Within DD-RSH-CAM, a Pd dopant on a Ti site (PdTi) in anatase TiO2 is found to have a r_min(Pd–O), charge state q = -1 of 1.97 Å, a magnitude of the Pd displacement from its lattice site for defect charge -1 of 0.00 Å, a r_min(Pd–O), charge state q = -2 of 1.96 Å, a magnitude of the Pd displacement from its lattice site for defect charge -2 of 0.71 Å, a r_min(Pd–O), charge state q = -3 of 2.08 Å and a magnitude of the Pd displacement from its lattice site for defect charge -3 of 0.31 Å.